| Compound | Space group | Case | Functional | Computed min. direct gap [eV] |
|---|---|---|---|---|
| In2Ga2SSe3 | P3m1 | - | PBE0@PBE | 1.702 |
| LiPb2O6I | Fm-3m, cubic | +3% isotropic strain within the (111) plane | DFT-PBE | 2.204 |
| diopside (calcium magnesium metasilicate) | C2/c, monoclinic | biaxially strained by +2% in the (001) plane, cell otherwise fixed | DFT-PBEsol | 4.786 |
| Cs2AgTaS4 | Fddd | +3% uniaxial strain along [001], other dimensions held | DFT-PBEsol | 2.586 |